According to r2SCAN+rVV10, a-Te-Se-As (36 at.% Se and 23 at.% As, balance Te) (remark: a learned potential made the glass) has a harmonic phonon specific heat at 100 K of 0.197 kJ/(kg K), a harmonic phonon specific heat at 150 K of 0.224 kJ/(kg K), a harmonic phonon specific heat at 200 K of 0.236 kJ/(kg K), a harmonic phonon specific heat at 250 K of 0.242 kJ/(kg K), a harmonic phonon specific heat at 300 K of 0.246 kJ/(kg K) and a harmonic phonon specific heat at 400 K of 0.249 kJ/(kg K). According to r2SCAN+rVV10, amorphous tantalum niobium silicon oxide (Ta0.64Nb0.27Si0.09O2.455) (remark: a learned potential made the glass) has a density ρ of 6.265 g/cm³, a Young's modulus of 86.640 GPa, a mean cation coordination number of 5.465, an average bond length of 1.929 Å and an energy of formation ΔE_f of -2.963 eV/atom. According to r2SCAN+rVV10, amorphous Si47N43O10 at 2.877 g/cm³ (remark: a learned potential made the glass) has a P of -1.8 GPa. At the r2SCAN+rVV10 level, a-Se-As-Ge-S (28 at.% As, 8 at.% Ge and 5 at.% S, balance Se) (remark: a learned potential made the glass; this method failed its lab check; its conductivities tend to be low) shows a thermal conductivity (Allen-Feldman, 300 K) of 0.146 W/m·K and a thermal diffusivity a (T = 300 K) of 0.109 mm²/s.